When YLuCu2Si2 (space group P-6m2, hexagonal) is calculated with GAM, the density of states within about 0.4 eV of the Fermi energy is 0.390 states/eV per atom.
We ran HSE06+BSE on WMoO6 (space group R3m, rhombohedral) and found that its Eb^exc of the direct-exciton ground state is 0.596 eV and its n(589 nm) with excitonic effects is 2.417.